{"compound": "A15 W3Si", "method": "MS-PBEl", "heat of formation [eV atom⁻¹]": -0.03}
{"compound": "Sc4Se3S", "space_group": "Pm-3m", "method": "DFT-r2SCAN", "heat of formation [eV atom⁻¹]": -1.88}